When Ga2MoO5 (space group No. 12) is calculated with r²SCAN, the theoretical density is 5.52 g/cc, the energy relative to the most stable decomposition products is 55 meV/atom and the cohesive energy E_c is 5.23 eV/atom.
We ran r2SCANh on LiGaS2 (space group Pna21) and found that its formation energy per atom is -1.22 eV/atom.
We ran r²SCAN on Sr2WO4S (space group No. 57) and found that its calculated lowest direct bandgap is 1.39 eV.
We ran HSE on AgCuCdSiSe4 (space group No. 82) and found that its calculated electronic band gap is 1.38 eV.